{"compound": "CaFePN", "space_group": "P4/nmm", "system": "cadmium incorporated on the calcium sublattice (CdCa), site fraction 1/8", "method": "GGA-PBEsol", "energy of substitution [eV]": 3.93}
{"compound": "B2 IrAl", "space_group": "Pm-3m", "system": "Sn substituting for Ir, 1 in 16", "method": "r²SCAN+rVV10", "remark": "doubtful: it includes the strain energy of another functional's geometry", "energy of substitution [eV]": 4.94}
{"compound": "Cu2HgSnTe4", "space_group": "I-42m", "system": "Br substituting for Te, 1 in 16", "method": "LDA", "remark": "doubtful: it includes the strain energy of another functional's geometry", "energy of substitution [eV]": -0.27}
{"compound": "Mg2InBi", "space_group": "Pmmn", "system": "mercury incorporated on the indium sublattice (HgIn), site fraction 1/8", "method": "HSE", "remark": "doubtful", "energy of substitution [eV]": -0.34}
{"compound": "MgB7", "space_group": "C2/m", "system": "P substituting for B (site 1 of 5), 1 in 56", "method": "LDA", "remark": "doubtful: it includes the strain energy of another functional's geometry", "energy of substitution [eV]": 3.26}
{"compound": "nickel dichloride", "space_group": "P63mc", "system": "tellurium incorporated on the chlorine sublattice (TeCl) (site 2 of 2), site fraction 1/16", "method": "LDA", "remark": "doubtful: it includes the strain energy of another functional's geometry", "energy of substitution [eV]": 1.97}
{"compound": "cinnabar-type mercury oxide", "system": "iron incorporated on the mercury sublattice (FeHg), site fraction 1/12", "method": "r²SCAN+rVV10", "remark": "doubtful", "energy of substitution [eV]": -1.45}
{"compound": "SiSTe", "space_group": "P-1", "system": "Al substituting for Si, 1 in 12", "method": "r²SCAN+D3(BJ)", "remark": "doubtful: it includes the strain energy of another functional's geometry", "energy of substitution [eV]": -0.34}
{"compound": "Co5Ni3", "space_group": "Cmmm", "system": "platinum incorporated on the cobalt sublattice (PtCo) (site 1 of 3), site fraction 1/20", "method": "r²SCAN", "energy of substitution [eV]": -0.24}
{"compound": "HfWCr4", "space_group": "F-43m", "system": "Mn substituting for Cr, 1 in 16", "method": "BLYP", "remark": "doubtful: it includes the strain energy of another functional's geometry", "energy of substitution [eV]": -0.10}
{"compound": "Ti2Mo3Si4", "space_group": "P21/c", "system": "antimony incorporated on the silicon sublattice (SbSi) (next to 4 Mo, 1 Si and 4 Ti), site fraction 1/16", "method": "HSE", "energy of substitution [eV]": 2.04}
{"compound": "RuCo2Ni", "space_group": "P-6m2", "system": "iron incorporated on the ruthenium sublattice (FeRu), site fraction 1/9", "method": "PET-OMat-S (machine-learned potential)", "energy of substitution [eV]": -0.44}